DFT results

Crystal	Symmetry	Case	Functional	Remark	Diffusion activation energy Q, E_f + Em, stoichiometric composition at 300 °C [eV]
cubic NiSi2	Fm-3m	Si self-interstitial (Si_i)	GGA-PBEsol	the same calculation in r2SCAN missed its lab check on diffusion in compounds; its lowest form is Si on Ni's site plus Ni interstitial; which defect holds an off-stoichiometry is unsure	4.14